Relaxed structures from a DFT study of the reaction Si2H6* → 2 SiH3* on Si-terminated tetragonal MoSi2(112) precovered with 16.9 F per nm²

They can include metastable forms and reference structures, such as a clean host or a free molecule. Learned potentials proposed many of the starting structures, and made any amorphous part.

A slab (F21Mo24Si60), relaxed in rev-vdW-DF2 with the first 48 atoms held:
105
Lattice="12.8556 0 0 -3.222 9.6417 0 0 0 27.5" pbc="T T F"
Si 3.178 3.18 6
Si 9.606 3.18 6
Si -0.039 6.394 6
Si 6.389 6.394 6
Si 3.172 9.608 6
Si 9.6 9.608 6
Si 5.609 2.397 6.673
Si 12.036 2.397 6.673
Si 2.392 5.611 6.673
Si 8.82 5.611 6.673
Si -0.825 8.825 6.673
Si 5.603 8.825 6.673
Mo 1.581 1.583 7.321
Mo 8.009 1.583 7.321
Mo 4.793 4.797 7.321
Mo 11.22 4.797 7.321
Mo 1.576 8.011 7.321
Mo 8.004 8.011 7.321
Si 3.982 0.769 7.968
Si 10.41 0.769 7.968
Si 0.765 3.983 7.968
Si 7.193 3.983 7.968
Si 3.977 7.197 7.968
Si 10.404 7.197 7.968
Si 3.196 3.199 8.641
Si 9.624 3.199 8.641
Si -0.02 6.413 8.641
Si 6.407 6.413 8.641
Si 3.191 9.627 8.641
Si 9.619 9.627 8.641
Mo 5.597 2.385 9.289
Mo 12.024 2.385 9.289
Mo 2.38 5.599 9.289
Mo 8.808 5.599 9.289
Mo -0.836 8.813 9.289
Mo 5.591 8.813 9.289
Si 1.57 1.571 9.937
Si 7.997 1.571 9.937
Si 4.781 4.785 9.937
Si 11.209 4.785 9.937
Si 1.564 7.999 9.937
Si 7.992 7.999 9.937
Si 4 0.787 10.609
Si 10.428 0.787 10.609
Si 0.784 4.001 10.609
Si 7.212 4.001 10.609
Si 3.995 7.215 10.609
Si 10.423 7.215 10.609
Mo 3.156 3.198 11.219
Mo 9.593 3.178 11.233
Mo 3.178 9.596 11.212
Mo -0.022 6.397 11.255
Mo 6.393 6.395 11.253
Mo 9.616 9.61 11.265
Si -0.828 8.79 11.804
Si 5.527 2.346 12.006
Si 11.972 2.399 11.973
Si 8.791 5.523 12.023
Si 5.534 8.786 11.955
Si 2.337 5.588 12.066
Si 1.576 1.614 12.448
Si 7.971 1.586 12.428
Si 8.016 7.956 12.418
Si -1.597 4.804 12.462
Si 4.794 4.826 12.48
Si 1.731 8.09 12.61
Mo 3.89 0.792 13.178
Mo 10.428 0.768 13.169
Mo 7.213 3.991 13.243
Mo -2.372 7.219 13.176
Mo 0.769 3.962 13.275
Mo 4.081 7.242 13.296
Si 9.4 9.312 13.779
Si -0.49 8.55 14.175
Si 9.038 2.469 14.342
Si 5.944 5.907 14.336
Si -0.54 5.847 14.384
Si 2.558 2.333 14.492
Si 6.063 8.689 14.567
F 6.123 2.926 14.989
Si 8.587 4.975 15.048
F 9.444 6.403 15.019
Si 5.229 1.512 15.094
F -0.362 2.91 15.082
F 10.027 4 15.12
F 2.957 6.195 15.131
F 0.444 7.176 15.076
F 7.09 7.309 15.061
Si 11.535 1.561 15.185
Si 2.071 4.791 15.179
F 3.507 3.864 15.395
F 0.062 0.417 15.457
F 6.757 0.549 15.473
Si 3.364 8.419 15.518
F 5.519 5.518 15.847
F 8.561 2.2 15.866
F -1.051 5.49 15.876
F 2.009 1.955 15.966
F 1.883 8.619 16.122
F 5.958 9.195 16.099
F 4.791 1.648 16.62
F 8.176 4.97 16.58
F 11.108 1.62 16.707
F 1.551 4.841 16.677
F 4.043 7.883 16.856
